Simulation summary

Crystal & Case & Theory & Remark & Ga 2p core-level binding energy shift relative to the Ga average in the defect-free film [eV] \\
\hline
low-density a-InGaZnO$_4$ (ρ = 4.75 g/cm³) & Ga atom (with a share of the trapped electrons; neighbours O at 1.83, 1.88 and 1.93 Å; nearest metal Ga at 2.42 Å; 2.96 Å from the defect) at interstitial H (charge -1; as a hydroxyl; nearest metals Ga at 2.4 Å, Zn at 2.6 Å, In at 2.6 Å, Ga at 3.0 Å and Ga at 3.1 Å) & HSE06 ΔSCF on r2SCAN geometries & not checked against measurements; a learned potential made the glass; metals trap two of the electrons, and in HSE06 such forms are almost never as stable as charge +1; includes a lasting rearrangement of the glass; without the cell's charged background, about 0.2 eV higher per unit of positive charge & -0.59 \\